First-principles data

r²SCAN+rVV10 predicts that the reaction B-N + HCl → B-Cl + H-N of one molecule with one B-N bond in amorphous sp²-bonded BN (at one 1.45 Å bond picked for a low transition state, with the attacked B bonded to 3 N, and the leaving N to 3 B at angles of 112° and 115° to the bond, in the product) (remark: the glass is a bond-switching model; the molecule falls apart with next to no barrier; the attacked bond doesn't fully break) has a Bader charge on the attacked B atom of 2.20 e, a Bader charge q(N) of the leaving atom of -1.94 e, a net Bader charge on the reacting molecule's Cl of -0.73 e and an AIM charge on the hydrogen atom being transferred of 0.44 e.